{"formula": "potassium–gallium neutral-atom pair in isolation", "case": "most stable electronic state found, E = 0 for the dissociated atoms", "xc": "scalar-relativistic CCSD(T)", "remark": "not checked against measurements", "pair potential V(r) at r = 1.8 Å [eV]": 5.638, "pair potential V(r) at r = 2 Å [eV]": 2.943, "pair potential V(r) at r = 2.2 Å [eV]": 1.442, "pair potential V(r) at r = 2.4 Å [eV]": 0.618, "pair potential V(r) at r = 2.6 Å [eV]": 0.205, "pair potential V(r) at r = 2.8 Å [eV]": -0.170}
{"formula": "4H-SiC", "sg": "P63mc", "case": "Ge on Si's site next to a vacancy of C, 4H polytype, charge -1, spin 1/2, on the hexagonal site of C and the hexagonal site of Si, about C1 symmetry, nucleus: Si with 4 C at 1.88 to 1.90 Å, 3.09 Å from the atom with the most spin", "xc": "r2SCAN on HSE06 geometries", "net spin within the atom's Voronoi cell [electrons]": 0.023}